Within hybrid DFT (HSE06), tetragonal ZrTiZn (I4mm, tetragonal) is found to have a formation energy of -0.15 eV per atom.
tetragonal Li2MgPbSe4 (I-4, tetragonal) was studied in r2SCAN+rVV10, where its formation energy equals -0.98 eV per atom.